First-principles data

Pd1 Pt5 W2 (space group C222) | EAM (force field) | G_H: 32.74 GPa | VRH-averaged elastic modulus E: 93.54 GPa | frequency of the highest optical mode at Γ in the computed cell: 180.0 cm-1 | energy of mixing ΔE_mix (reference states: WPd₃ and WPt₃, both in space group I4/mmm): -6.032 meV per atom | ν_VRH: 0.429 | longitudinal wave velocity of the polycrystalline aggregate: 3.719 km/s
Be1 Cd2 O3 (space group Cmc2₁), (110) surface plane, thickness t = 15.0 Å | DFT-HSE06 | valence band maximum below the vacuum level: 6.12 eV
Fe5 Ni1 (space group P1̄) | MEAM (force field) | G_H: 69.99 GPa | VRH-averaged elastic modulus E: 185.0 GPa | ν_VRH: 0.321 | longitudinal wave velocity of the polycrystalline aggregate: 5.767 km/s | speed of sound (shear waves, polycrystal): 2.958 km/s | Debye temperature derived from elastic moduli: 434.6 K
Cu1 Te3 Ti1 Tl1 (space group P2₁/m) | DFT-r2SCAN | average volume per atom: 27.9 Å3/atom
Co1 Ru3 Sc4 (space group I4/mmm), (100) surface plane, thickness t = 8.9 Å | DFT-PBEsol | vacuum work function: 4.05 eV
In8 Sn3 (space group C2/m), (100) surface plane, thickness t = 15.3 Å | DFT-HSE06 | calculated VBM–CBM gap: 0.00 eV
rock-salt HfN | LAK | average DOS within approximately ±0.4 eV of the Fermi level: 0.287 states/eV per atom
Ge2Si3 (space group Imma) | DFT-HSE06 | calculated maximum bandgap in the neighbourhood of the Fermi energy: 1.024 eV | calculated highest occupied to lowest unoccupied eigenvalue gap: 1.024 eV
ZrSn2SSe5 (space group Cm), neutral Sn vacancy (next to 6 Se), 27-atom cell, from the pure elements | rVV10 (remark: doubtful: the cell, or its vacuum, may be too small for this result) | defect formation enthalpy ΔH_f: 2.54 eV
S2 Se2 Sn1 Zr1 (space group P1̄), Ga at the Sn position (GaSn), 1/4 substitution | r2SCAN+rVV10 | calculated highest occupied to lowest unoccupied eigenvalue gap: 0.000 eV
Hg2 S3 Se1 Zn2 (space group Cm), (010) surface plane, thickness t = 8.0 Å | DFT-PBEsol | E_surf: 0.28 J m-2
Ga3 In5 Se4 Te4 (space group Cm), two-dimensional crystal, layer count 1 | DFT (LDA) | CBM effective mass: 0.32 m0
Sr3As2 (space group P-3m1), (0001) surface, 20.2 Å film | DFT-PBEsol | avg. NN distance r_NN: 3.129 Å | height difference between the highest and lowest nuclei in the film: 17.51 Å | minimum interatomic distance: 3.067 Å
Au5 Cu1 Sn4 (space group I4), (110) surface plane, thickness t = 11.8 Å | DFT-PBEsol | vacuum work function: 4.37 eV
Al2 As1 Ga1 Sb2 (space group I4̄m2) | DFT-PBEsol | CBM effective mass: 0.05 m0
Au1 Ba4 Pd1 (space group C2/c), (001) surface plane, thickness t = 9.5 Å | DFT-PBEsol | calculated VBM–CBM gap: 0.00 eV
Sc3GeN2 (space group P63/mmc), As substituting for N, 1 in 12 | SCAN+rVV10 | average DOS within approximately ±0.4 eV of the Fermi level: 0.202 states/eV per atom
ThN, (001) film, about 13 Å thick, with Ti for the outermost Th | HISS | calculated VBM–CBM gap: 0.00 eV
Hf6Sb2As, (10-10) film, about 13 Å thick (on the ordered crystal's own axes), with Nb for the outermost Hf | DFT-PBEsol | vacuum work function: 4.10 eV
ordered In₀.₅Al₀.₅P (space group Pmm2), neutral P monovacancy (VP) (site 5 of 6), 24-atom supercell | DFT-r2SCAN | average outward movement of the atoms coordinating the defect site: -0.148 Å | maximum change in position of a host atom: 0.503 Å
Co1 Ge1 (space group Pnma), (100) surface plane, thickness t = 8.0 Å | PBEsol+DMFT | maximum long-time d-shell magnetic moment in the paramagnetic phase: 0.764 Bohr magnetons | instantaneous d-shell moment (maximum over sites): 1.551 Bohr magnetons | effective mass enhancement: 2.329
Bi1 Mg1 N4 Sb1 Zn1 (space group Pc) | HLE17 | calculated VBM–CBM gap: 1.33 eV
Ge2 Si4 Ta2 Ti1 (space group P1) | PET-MAD-S 1.6 (machine-learned potential) | heat of formation: -0.40 eV per atom
Hf2 Pt1 S5 Se1 (space group P3m1), Te at the Se position (TeSe), 1/4 substitution | DFT (LDA) | calculated highest occupied to lowest unoccupied eigenvalue gap: 0.037 eV